At the HSE06 hybrid DFT level, LaPt2GeSb [P2_1/m, #11] shows a calculated electronic band gap E_g with SOC included of 0.00 eV. At the r2SCAN shifted to the HSE06 gap level, Sr3CaCl4F4 [P4mm, #99] shows a n(0) of 1.68, an ε_inf of 2.81, a refractive index at a wavelength of 589 nm of 1.69, a birefringence Δn at long wavelengths of 0.017, a birefringence at 589 nm of 0.018 and an Abbe coefficient of 59. According to r2SCAN+rVV10, C30H34O8 [C2, #5] has a shortest C–H distance of 1.08 Å, a shortest C–C distance of 1.39 Å and a shortest C–O distance of 1.41 Å. At the GW (G0W0 from r2SCAN) level, gallium orthovanadate [Cmcm, #63] shows a calculated smallest direct band-gap energy E_g,dir of 5.44 eV, a quasi-particle pole strength at the valence band top of 0.75, a CBM quasiparticle weight Z of 0.75, a calculated electronic band gap E_g with SOC included of 5.36 eV and a calculated direct gap E_g,dir with spin-orbit coupling included of 5.44 eV.